Calculated properties

HF + CF₃COOH (T = 240 °C, p = 3000 Pa); B3LYP-D3(BJ) (remark: the pressure is the additive's, beside 1,000 Pa of HF); saddle-point energy with the helper on the nitride surface -0.46 eV; TS energy of the additive-assisted pathway on oxide 0.26 eV
HF in the presence of O=C(O)C(F)(F)C(F)(F)F at 3000 Pa and 265 °C; PBE-D3 (remark: the pressure is the additive's, beside 1,000 Pa of HF); saddle-point energy with the helper on the nitride surface -0.66 eV; share of the nitride etch rate (ER) from the helper molecule 0.50; TS energy of the additive-assisted pathway on oxide 0.04 eV; base-10 logarithm of the etch rate of the nitride in nm/min -0.16; log10 of the selectivity ratio in favor of nitride 3.07
HF in the presence of O=C(O)C(Cl)(Cl)Cl at 6000 Pa and 250 °C; B3LYP-D3(BJ) (remark: the pressure is the additive's, beside 1,000 Pa of HF); saddle-point energy with the helper on the nitride surface -0.45 eV; TS energy of the additive-assisted pathway on oxide 0.22 eV